At the SevenNet-l3i5 (machine-learned potential) level, YCd4PO4 [P4/mmm] shows a wavenumber of the lowest-lying optical phonon at the Brillouin zone centre (negative if imaginary) of 51.77 cm⁻¹.

At the DFT-LDA level, In3P2As [P3m1] ((0001) plane strained biaxially by +1.5%, remaining dimensions unchanged) shows a wavenumber of the lowest-lying optical phonon at the Brillouin zone centre (negative if imaginary) of 43.43 cm⁻¹.

According to PET-OMat-S (machine-learned potential), ordered InAs0.5Sb0.5 [P-4m2] has a wavenumber of the lowest-lying optical phonon at the Brillouin zone centre (negative if imaginary) of 43.58 cm⁻¹.

According to rigid-ion Morse (force field), Sn2AlCuO6 [R3] has a wavenumber of the lowest-lying optical phonon at the Brillouin zone centre (negative if imaginary) of 81.84 cm⁻¹.